the reaction CH2* → CH* + H* on Ni/Si-terminated NiSi(111)
functional: rev-vdW-DF2
d(C–H) at the transition state for the bond being cleaved: 1.76 Å
TS imaginary mode frequency with a frozen slab (absolute value): 1082 cm-1
net Bader charge of the adsorbate at the transition state: -1.79 e
zero-point energy correction to the forward activation energy: -0.18 eV

an isolated pair of neutral K and Sc atoms, lowest electronic state found, classical scattering by the repulsive part of the potential, by centre-of-mass energy
functional: scalar-relativistic r²SCAN
remark: not checked against measurements
momentum transfer cross-section σ<sub>mt</sub> at a collision energy of 100 eV: 3.59 Å²
momentum transfer cross-section σ<sub>mt</sub> at a collision energy of 300 eV: 2.00 Å²
momentum transfer cross-section σ<sub>mt</sub> at a collision energy of 1000 eV: 0.955 Å²
momentum transfer cross-section σ<sub>mt</sub> at a collision energy of 3000 eV: 0.425 Å²

interstitial H in amorphous In-Ga-Zn-O with an In:Ga:Zn atomic ratio of 4:2:3, structure 1, 168 atoms per cell
functional: HSE06 + transition-state theory with r²SCAN prefactors
remark: a learned potential made the glass; the activation energy is too high, to judge by measurements; the highest saddle's energy is only estimated
defect diffusivity at 100 °C in charge state +1, as log10(D in cm²/s): -21.3
defect diffusivity at 200 °C in charge state +1, as log10(D in cm²/s): -16.8
defect diffusivity at 300 °C in charge state +1, as log10(D in cm²/s): -13.9
defect diffusivity at 400 °C in charge state +1, as log10(D in cm²/s): -11.9

a-In-Zn-O (cation ratio In:Zn = 5:1), In atom (neighbours O at 2.10, 2.13, 2.13, 2.18 and 2.19 Å; H at 2.12 Å; nearest metal Zn at 3.07 Å; 2.12 Å from the defect) at interstitial H (charge 0; as H on metal; nearest metals In at 2.0 Å, In at 2.1 Å, Zn at 3.1 Å, In at 3.2 Å and In at 3.5 Å)
functional: LAK on r²SCAN geometries
remark: a learned potential made the glass; the structure isn't a minimum in HSE06; this form is never the stable one in HSE06
s-orbital spin population in the atom's PAW sphere: -0.009 electrons
l = 1 projected spin population in the atom's PAW augmentation sphere: 0.000 electrons
spin-up minus spin-down d occupation in the atom's PAW sphere: 0.017 electrons

elementary step MoO<sub>2</sub>Cl<sub>2</sub>* + * → MoOCl<sub>2</sub>* + O* on Mo<sub>3</sub>Si(110) with Si termination
functional: r²SCAN+rVV10//rev-vdW-DF2
remark: this method puts whole depositions too far uphill
reaction energy E<sub>rxn</sub>, non-interacting separate adsorbates: 0.09 eV

anatase-phase TiO<sub>2</sub> with 1 Zn substituted for Ti and 2 H inserted interstitially in a cell of 8 formula units, lowest-energy configuration found, zero stress, space group P1
functional: DFT-PBEsol
remark: not checked against measurements
calculated band gap: 2.07 eV

gaseous BaBr⁺, singlet, cation of: barium monobromide
functional: ωB97X-D3(BJ)
internuclear separation R(Ba–Br): 2.684 Å

4H-carborundum, pair made of P replacing C and O replacing C, lowest-energy configuration for each charge state
functional: hybrid DFT (HSE06)
remark: the pair may not be bound; not checked against measurements
lowest of the three principal elastic dipole components, charge +3, Fermi level pinned to the VBM (positive = lattice dilation): 4.1 eV
median eigenvalue of P<sub>ij</sub> for q = +3 and E<sub>F</sub> = E<sub>v</sub> (positive = lattice expansion): 19.9 eV
largest principal value of the elastic dipole tensor in charge state +3 with the Fermi level at the VBM (positive for lattice expansion): 25.4 eV

nickel monophosphide [Pbca, orthorhombic], at the r2SCAN equilibrium geometry, lattice constants ordered a < c < b
functional: HSE06 + Boltzmann transport with a constant mean free path
remark: the same calculation in r2SCAN missed its lab check; the mean Hall coefficient's sign depends on the scattering that is assumed
ordinary Hall coefficient R<sub>0</sub> at 295 K in a weak field parallel to a (negative for electron-like carriers): 5.97 ×10⁻¹⁰ m³/C
normal Hall coefficient at 295 K (low field along b, negative for n-type conduction): -1.76 ×10⁻¹⁰ m³/C
low-field ordinary R<sub>H</sub> (295 K, H ∥ c): -9.93 ×10⁻¹⁰ m³/C
direction-averaged ordinary low-field Hall coefficient R<sub>H</sub> at 295 K (negative for electrons): -1.91 ×10⁻¹⁰ m³/C

Si(100)-(2×1) slab fully H-capped at the dimers, one H per dimer atom, etch step (*Si)2SiF2 + H2O2(g) → (*Si)SiF2(OH) + *Si(OH) (H2O2 breaking the Si-Si back bond; once the site has reacted with 1 HF), cell area 1.18 nm²
functional: r²SCAN+rVV10
length of the new Si-O bond in the product (shorter of two): 1.66 Å
length of the new Si-O bond in the product (longer of two): 1.73 Å

Σ13[001](320) symmetrical tilt grain boundary in body-centered cubic molybdenum
functional: DFT (r2SCAN)
remark: not checked against measurements
work of separation: 4.63 J/m2

an O vacancy in amorphous Ga2O3, 180-atom sample no. 8
functional: DFT (r2SCAN)
remark: a learned potential made the glass; not checked against measurements
long-range migration barrier from the lowest-energy site, charge state +2: 1.39 eV